* Al8 As12 Ga3 In1 (Cm, monoclinic): LDA hole mass (harmonic mean over directions) 0.173 m_e
* Al1 As2 Ga3 Sb2 (Amm2, orthorhombic): PBEsol highest zone-centre vibration of the computed cell 356.9 cm⁻¹, energy of mixing from Al2SbAs and Ga2SbAs in the Cmmm structure 4.448 meV/atom
* Au2 In1 Pd1(100) surface (I-4m2, tetragonal), 10.3 Å thick: OFR2 work function 4.6 eV
* Sr2Ca2MgAg (P-1): r2SCAN volume 38 Å³/atom
* Ni6In2C (Fm-3m), (111) surface, 4.3 Å film: r2SCAN+rVV10 density of states within about 0.2 eV of the Fermi level 0.414 states/eV per atom
* Nb2PtNi (P4/mmm), neutral Pt-on-Nb antisite, 32-atom cell, from the pure elements: r2SCAN+rVV10 formation energy -0.1 eV
* Ir4Ru (I4/m): PBEsol density of states within about 0.4 eV of the Fermi level 0.898 states/eV per atom
* half-Heusler TaCoSn (F-43m, cubic), titanium dopant on a tantalum site (Ti_{Ta}), substituted fraction x = 1/8: r2SCAN substitution energy 0.0 eV